Simulation summary

## Ag2UF6 in P-62m
PBEsol results
ρ$_{calc}$: 7.669 g cm⁻³
average nearest-neighbor distance ⟨d$_{NN}$⟩: 2.320 Å
length of lattice vector a: 6.212 Å
length of lattice vector c: 3.678 Å
average distance from the Ag site to its 9 nearest neighbors: 2.614 Å